Computed values

formula & system & functional & remark & result \\
\hline
amorphous-phase Si2N2O & one triplet O2 molecule, transition state at a single cell's bottleneck: centre to nearest atom of the empty glass 1.54 Å, shortest guest–glass separation O···N 2.22 Å & r²SCAN+rVV10 & a learned potential made the glass; the search can miss sites where the gas takes an electron or reacts; for the intact gas, which may also react with the glass; the gas reacts beyond the saddle & harmonic wavenumber of the guest with the glass held still (highest mode) 1380 cm-1; harmonic wavenumber of the guest with the glass held still (2nd highest mode) 460 cm-1; harmonic wavenumber of the guest with the glass held still (3rd highest mode) 400 cm-1; harmonic wavenumber of the guest with the glass held still (4th highest mode) 240 cm-1; harmonic wavenumber of the guest with the glass held still (5th highest mode) 180 cm-1 \\
H-free amorphous silicon oxycarbide with 9 at.% C (Si42C10O64 model) & one H2O molecule, site of lowest insertion energy in one supercell, nearest atom of the unperturbed glass 2.29 Å from its center, tightest contact O–Si 1.96 Å, thermal motion neglected & r²SCAN+rVV10 & the glass is a bond-switching model; for the intact gas, which may also react with the glass & harmonic wavenumber of the guest with the glass held still (7th highest mode) 320 cm-1; harmonic wavenumber of the guest with the glass held still (8th highest mode) 240 cm-1; harmonic wavenumber of the guest with the glass held still (9th highest mode) 140 cm-1 \\